Calculated properties

At the DFT (r2SCAN) level, W4C3 in R-3m shows a bulk modulus of 334 GPa.

At the PET-OMat-S (machine-learned potential) level, Hf3TiFe2 in Amm2 shows a bulk modulus of 124 GPa.

At the SOGGA11 level, YHfTaO6 in P-31c shows a bulk modulus of 137 GPa.

At the hybrid DFT (HSE06) level, LaCoSiP in P4/nmm shows a bulk modulus of 96 GPa.

According to PET-MAD-S 1.6 (machine-learned potential), Sr4RhAg3 in R-3m (at the lattice parameters of Ca4RhAg3) has a bulk modulus of 70 GPa.

At the DFT (PBEsol) level, Ca2Cu3Ga in R-3m shows a bulk modulus of 71 GPa.

At the DFT (r2SCAN) level, MnAu2Ga in Fm-3m shows a bulk modulus of 120 GPa.

According to DFT (r2SCAN), Rb2AsSiH in P21/m has a bulk modulus of 23 GPa.

According to MACE-MPA-0 (machine-learned potential), YbNiIn5 in P4/mmm has a bulk modulus of 53 GPa.

At the PET-OMat-S (machine-learned potential) level, SrCaAu2In2 in P-3m1 shows a bulk modulus of 43 GPa.

At the DFT (PBEsol) level, Ir2Pt2Ni3Al7 in P4/mmm shows a bulk modulus of 202 GPa.

At the DFT (r2SCAN) level, Gd3In5O12 in Ia-3d shows a bulk modulus of 141 GPa.